La6In2N (space group Fm-3m), (111) surface, 11.6 Å film
functional: HISS
WF: 3.10 eV

Ba (elemental barium), (0001) thin film, ca. 14 Å thick
functional: DFT (r2SCAN)
WF: 2.40 eV

molybdenum palladium germanide MoPd2Ge3 (space group Pmc21, orthorhombic), (1 1 0) facet, 10.0 Å thin film
functional: HSE12s
WF: 4.68 eV

YbCuSb (space group P63mc), (11-20) surface, 8.9 Å film
functional: DFT (PBEsol)
WF: 3.48 eV